| Formula | Space group | Functional | Remark | Enthalpy of mixing ΔH_mix from the P4/nmm end members RbLiTe and RbLiSe [meV/atom] |
|---|---|---|---|---|
| Li₄Rb₄TeSe₃ | I4mm | mBEEF | - | 10.47 |
| Li₂Rb₂TeSe | Imma | SCAN | doubtful: it includes the strain energy of another functional's geometry | 12.45 |